Calculated properties

* Ba-doped tetragonal (P42/nmc) HfO2 with Ba on 3.12% of cation sites and compensating vacancies on 1.56% of O sites, coherent with the (111) plane of the polar phase at +1% biaxial strain, in its own most stable orientation, one SQS supercell (Hf31BaO63): HSE06 on r2SCAN+rVV10 geometries (remark: not checked against measurements; the tetragonal cell is distorted, and is tetragonal only on average) computed band gap (counting any defect levels) 5.9 eV
* antipolar orthorhombic (Pbca) ZrO2 with Al on 6.25% of the cation sites and compensating vacancies on 1.56% of the O sites, stress-free, one quasi-random Zr30Al2O63 cell: HSE06 on r2SCAN+rVV10 geometries (remark: not checked against measurements) computed band gap (counting any defect levels) 5.3 eV
* N-doped tetragonal (P42/nmc) HfO2 with N on 3.12% of anion sites and charge-compensating O vacancies on 1.56% of O sites, Hf32O61N2 supercell, cell shape and volume relaxed to zero stress: HSE06 hybrid DFT (remark: not checked against measurements; the tetragonal cell is distorted, and is tetragonal only on average) computed band gap (counting any defect levels) 5.4 eV
* TiO2 (anatase, 8 f.u. cell, 3 Sn in place of Ti), one quasirandom arrangement, vanishing stress tensor, sp. gr. P2: r2SCAN+rVV10 (remark: not checked against measurements) computed band gap 2.8 eV
* HfO2:Si (space group P42/nmc, 12.5 at.% Si on a cation basis, dopants successively filling neighboring cation planes ⊥ the polar phase's a axis), Hf28Si4O64 supercell, cell shape and volume relaxed to zero stress: r2SCAN+rVV10 (remark: not checked against measurements; the tetragonal cell is distorted, and is tetragonal only on average) computed band gap (counting any defect levels) 4.9 eV
* layered hexagonal phase of AlN containing calcium at 12.5% and zirconium at 12.5% of the cation sites, constrained to stay flat, fully relaxed Al36Ca6Zr6N48 supercell, one special quasi-random structure: GGA-PBEsol (remark: the same calculation in HSE06 missed its lab check) computed band gap (counting any defect levels) 1.1 eV
* Hf0.5Zr0.5O2 with the antipolar Pbca structure, fully relaxed Hf16Zr16O64 supercell, one special quasi-random structure: HSE06 on r2SCAN+rVV10 geometries computed band gap 5.7 eV
* wurtzite-type Al0.75Sc0.25N with lanthanum substituted on 8.33% of the cation sites, (0001) thin film under -2% biaxial strain, one quasirandom Al32Sc12La4N48 supercell: HSE06 on r2SCAN+rVV10 geometries (remark: this method missed its lab check) computed band gap (counting any defect levels) 3.9 eV
* polar orthorhombic (Pca21) Hf0.5Zr0.5O2 with Gd on 6.25% of the cation sites and compensating vacancies on 1.56% of the O sites, coherent with the (001) plane of the polar phase at 0% biaxial strain, in its own most stable orientation, one SQS supercell (Hf15Zr15Gd2O63): GGA-PBEsol (remark: not checked against measurements; 4f levels left out) computed band gap (counting any defect levels) 3.4 eV
* (11-20)-oriented 180° domain wall in LiI with the wurtzite structure, armchair-type inversion domain boundary, (0001) biaxial strain -3%: HSE06 on r2SCAN+rVV10 geometries (remark: not checked against measurements; small changes of the gap are unreliable) computed band gap (of a single domain, on the supercell's k-mesh) 5.4 eV, computed band gap (with the walls, on the supercell's k-mesh) 5.4 eV, valence band edge relative to a single domain's 0.01 eV, conduction band edge relative to a single domain's 0.02 eV
* tetragonal (P42/nmc) Hf0.5Zr0.5O2 with Al on 12.5% of the cation sites and compensating vacancies on 3.12% of the O sites, clamped to the polar phase's (111) plane at -2% biaxial strain, in its own lowest orientation, one quasi-random Hf14Zr14Al4O62 cell: r2SCAN+rVV10 (remark: not checked against measurements; the tetragonal cell is distorted, and is tetragonal only on average) computed band gap (counting any defect levels) 4.3 eV
* m-HfO2 (space group P21/c) with substitutional La at 3.12% and Gd at 3.12% of cation sites plus charge-compensating vacancies at 1.56% of O sites, fully relaxed Hf30LaGdO63 supercell, one special quasi-random structure: HSE06 hybrid DFT (remark: not checked against measurements; 4f levels left out) computed band gap (counting any defect levels) 5.2 eV
* tetragonal P42/nmc ZrO2 with Ti substituting 12.5% of the cations, coherent with the (001) plane of the polar phase at 0% biaxial strain, in its own most stable orientation, one SQS supercell (Zr28Ti4O64): HSE06 on r2SCAN+rVV10 geometries (remark: not checked against measurements; the tetragonal cell is distorted, and is tetragonal only on average) computed band gap (counting any defect levels) 4.9 eV
* the 180° domain wall on (11-20) in wurtzite CdSe, the armchair inversion boundary, at -3% biaxial strain across the polar axis: r2SCAN+rVV10 (remark: not checked against measurements; small changes of the gap are unreliable) computed band gap (of a single domain, on the supercell's k-mesh) 1.0 eV, computed band gap (with the walls, on the supercell's k-mesh) 1.0 eV, valence band edge relative to a single domain's 0.01 eV, conduction band edge relative to a single domain's 0.06 eV
* polar orthorhombic (Pca21) ZrO2 with Ca on 3.12% of the cation sites and compensating vacancies on 1.56% of the O sites, (001) film at -2% biaxial strain, one quasi-random Zr31CaO63 cell, uniform polarization reversal with the polar and spacer layers swapping roles: HSE06 on r2SCAN+rVV10 geometries computed band gap (at the transition state) 5.2 eV
* vacancy-compensated Ba-doped Hf0.5Zr0.5O2 (monoclinic, P21/c) with 3.12% Ba on cation sites and 1.56% vacancies on O sites, fully relaxed Zr16Hf15BaO63 supercell, one special quasi-random structure: HSE06 on r2SCAN+rVV10 geometries (remark: not checked against measurements) computed band gap (counting any defect levels) 5.4 eV
* layered hexagonal phase of AlN containing zinc at 8.33% and silicon at 8.33% of the cation sites, constrained to stay flat, pinned to the wurtzite polymorph's (0001) surface mesh, biaxial in-plane strain of 0%, cation disorder from a single Al40Zn4Si4N48 SQS: r2SCAN+rVV10 (remark: the same calculation in HSE06 missed its lab check) computed band gap (counting any defect levels) 3.8 eV
* monoclinic (P21/c) ZrO2 with Sc on 3.12% of cation sites and F on 1.56% of anion sites, fully relaxed Zr31ScO63F supercell, one special quasi-random structure: r2SCAN meta-GGA (remark: not checked against measurements) computed band gap (counting any defect levels) 4.2 eV
* In-doped rocksalt Al0.75Sc0.25N with 12.5% of the cation sites substituted, fully relaxed Al30Sc12In6N48 supercell, one special quasi-random structure: HSE06 on r2SCAN+rVV10 geometries (remark: this method missed its lab check) computed band gap (counting any defect levels) 3.0 eV
* 3L-WS2 with the stacking sequence AbA CaC AcA, registry given bottom first, anions in caps: optB86b-vdW (remark: not checked against measurements) computed band gap 1.2 eV
* antipolar orthorhombic (Pbca) ZrO2 doped with 12.5 cat.% Sm, charge-compensated by oxygen vacancies on 3.12% of the O sites, fully relaxed Zr28Sm4O62 supercell, one special quasi-random structure: HSE06 on r2SCAN+rVV10 geometries (remark: not checked against measurements; 4f levels left out) computed band gap (counting any defect levels) 5.2 eV
* monoclinic (P21/c) Hf0.5Zr0.5O2 with Gd on 12.5% of the cation sites, Ce on 6.25% of the cation sites and compensating vacancies on 3.12% of the O sites, stress-free, one quasi-random Hf13Zr13Gd4Ce2O62 cell: r2SCAN+rVV10 (remark: not checked against measurements; 4f levels left out) computed band gap (counting any defect levels) 2.0 eV
* vacancy-compensated Sr-doped ZrO2 (monoclinic, P21/c) with 6.25% Sr on cation sites and 3.12% vacancies on O sites, fully relaxed Zr30Sr2O62 supercell, one special quasi-random structure: HSE06 hybrid DFT (remark: not checked against measurements) computed band gap (counting any defect levels) 5.0 eV
* a 5-layer stack of BN in Ab Bc Cb Bc Ca stacking, sites lettered from the bottom, anions in capitals: r2SCAN+rVV10 (remark: not checked against measurements) computed band gap 4.7 eV
* scandium and phosphorus co-doped HfO2, monoclinic P21/c polymorph, 9.38% and 9.38% of cation sites respectively, fully relaxed Hf26Sc3P3O64 supercell, one special quasi-random structure: HSE06 hybrid DFT (remark: not checked against measurements) computed band gap (counting any defect levels) 5.7 eV
* tetragonal Hf0.5Zr0.5O2:Y,Ta (P42/nmc, 6.25% Y and 6.25% Ta relative to all cations), fully relaxed Hf14Zr14Y2Ta2O64 supercell, one special quasi-random structure: r2SCAN+rVV10 (remark: not checked against measurements) computed band gap (counting any defect levels) 4.4 eV
* wurtzite AlN with Sc on 25% of the cation sites, stress-free, one quasi-random Al36Sc12N48 cell, lowest unconstrained path found for polarization reversal in 48 formula units: HSE06 on r2SCAN+rVV10 geometries computed band gap (at the transition state) 4.1 eV
* tetragonal (P42/nmc) ZrO2 with Al on 9.38% of the cation sites and V on 9.38% of the cation sites, stress-free, one quasi-random Zr26Al3V3O64 cell: GGA-PBEsol (remark: not checked against measurements; the tetragonal cell is distorted, and is tetragonal only on average) computed band gap (counting any defect levels) 2.3 eV
* polar Pca2₁ phase of Hf0.5Zr0.5O2 with 6.25 cat.% Ge, (001) thin film under 0% biaxial strain, one quasirandom Hf15Zr15Ge2O64 supercell: HSE06 on r2SCAN+rVV10 geometries (remark: not checked against measurements) computed band gap (counting any defect levels) 5.5 eV
* Lu-doped rocksalt Ga0.75Sc0.25N with 2.08% of the cation sites substituted, fully relaxed Ga35Sc12LuN48 supercell, one special quasi-random structure: r2SCAN+rVV10 (remark: the same calculation in HSE06 missed its lab check) computed band gap (counting any defect levels) 1.9 eV
* single-layer GeS with the SnS-type structure, +2% zigzag strain, transverse lattice parameter fixed, optimized from a polar starting geometry: GGA-PBEsol (remark: not checked against measurements) computed band gap 1.4 eV
* Sm-doped tetragonal (P42/nmc) Hf0.5Zr0.5O2 with Sm on 18.8% of cation sites and compensating vacancies on 4.69% of O sites, fully relaxed Hf13Zr13Sm6O61 supercell, one special quasi-random structure: r2SCAN+rVV10 (remark: not checked against measurements; the tetragonal cell is distorted, and is tetragonal only on average; nearer to cubic than to tetragonal; 4f levels left out) computed band gap (counting any defect levels) 4.1 eV